Simulation summary

[DFT-PBEsol] CuIn2S4 [I41/amd]: lattice constant a = 7.382 Å, unit-cell edge length c = 10.45 Å
[DFT-PBEsol] monoclinic Ta2NbGe3Si3 [C2, #5]: minimum interatomic distance = 2.560 Å
[DFT-PBE] monoclinic Ti6C5N [C2/m, #12], As(C) (site 1 of 3), 1 of 15 replaced (remark: doubtful: it includes the strain energy of another functional's geometry): substitution energy E_sub = 2.88 eV
[DFT-PBEsol] (100)-oriented C54-TiSi2 surface, 6.0 Å slab: DOS within ~0.2 eV of E_F = 0.711 states/eV per atom